DFT results

Task: estimate the DFT (PBEsol) result for Sn2CO6 in C222.
Answer: mean electron mass 0.41 electron masses